Task: estimate the r²SCAN+rVV10 result for a freestanding (001)-oriented monoclinic ZrO2 (P21/c) thin film with a thickness of 6 cation layers (2×1 surface cell, unpassivated surfaces, 1 Nb_Zr and 1 N_O co-doping per 54 Å² supercell, dopants in the next-to-outermost cation layer) (remark: this method missed its lab check).
Answer: E_seg (vs. film center, < 0 favorable) -0.161 eV per Nb